Simulation summary

| crystal | space group | system | method | remark | result |
|---|---|---|---|---|---|
| diamond cubic Si | - | substitutional Se dopant complexed with a substitutional Ge dopant, total magnetization (μB): 1 for q = +1, 0 for q = 0 | HSE06 | such values missed their lab check | reorganization energy in charge state +1, from the optimized geometry of charge state 0 0.02 eV; Huang–Rhys factor on the q = +1 potential energy surface, starting from the q = 0 structure 0.54; effective mode energy in charge state +1, one-dimensional +1/0 configuration coordinate 35 meV; reorganization energy in charge state 0, from the optimized geometry of charge state +1 0.02 eV; Huang–Rhys factor on the q = 0 potential energy surface, starting from the q = +1 structure 0.53; effective mode energy in charge state 0, one-dimensional +1/0 configuration coordinate 34 meV |
| 4H-SiC | - | C vacancy complexed with an O-on-C substitution, first defect on the hexagonal (h) and second on the cubic (k) C site, net magnetic moment 0 μB when the charge is +2 and 1 μB when it is +1 | DD-r²SCAN | such values missed their lab check | reorganization energy in charge state +2, from the optimized geometry of charge state +1 0.55 eV; Huang–Rhys factor on the q = +2 potential energy surface, starting from the q = +1 structure 12; effective mode energy in charge state +2, one-dimensional +2/+1 configuration coordinate 40 meV; reorganization energy in charge state +1, from the optimized geometry of charge state +2 0.60 eV; Huang–Rhys factor on the q = +1 potential energy surface, starting from the q = +2 structure 12; effective mode energy in charge state +1, one-dimensional +2/+1 configuration coordinate 43 meV |
| monoclinic HfO<sub>2</sub> | P2<sub>1</sub>/c | H at an interstitial site complexed with a W-on-Hf substitution, total magnetization (μB): 1 for q = 0, 2 for q = -1 | DD-r²SCAN | such values missed their lab check | reorganization energy in charge state 0, from the optimized geometry of charge state -1 1.39 eV; Huang–Rhys factor on the q = 0 potential energy surface, starting from the q = -1 structure 36; effective mode energy in charge state 0, one-dimensional 0/-1 configuration coordinate 34 meV; reorganization energy in charge state -1, from the optimized geometry of charge state 0 1.29 eV; Huang–Rhys factor on the q = -1 potential energy surface, starting from the q = 0 structure 40; effective mode energy in charge state -1, one-dimensional 0/-1 configuration coordinate 27 meV |